Calculated properties

Q: What does r2SCAN+U give for AgAuV2O6 [C2/c]?
A: The volume is 15 Å³/atom.

Q: What does r²SCAN give for HgMgSi2P4 [I-4, #82]?
A: The volume is 21 Å³/atom.

Q: What does HSE give for Sr2P7Br [P213]?
A: The computed least direct gap is 2.86 eV.

Task: estimate the HSE result for In3Ir2Rh4SbS4 [P2, #3].
Answer: net magnetic moment 0.0 μB/atom